At the DFT-r2SCAN level, rhombohedral Pb2SeTe (space group R-3m) shows a lowest ω_opt(Γ) (< 0 if imaginary) of 14.26 cm⁻¹.